wurtzite aluminum nitride, nearest-neighbor Ge_{Al}–V_{Al} pair, charge 0, spin 1, about C1 symmetry, nucleus: Al with 4 N at 1.87 to 1.89 Å, 1.87 Å from the atom with the most spin, the lower in isotropic coupling's size of 2 such
functional: HSE06 hybrid DFT
remark: the isotropic part lacks core polarization
principal ²⁷Al hyperfine coupling of smallest magnitude: -12.4 MHz
intermediate-magnitude principal component of A(²⁷Al): -14.1 MHz
²⁷Al principal hyperfine constant Aii (largest in magnitude): -14.5 MHz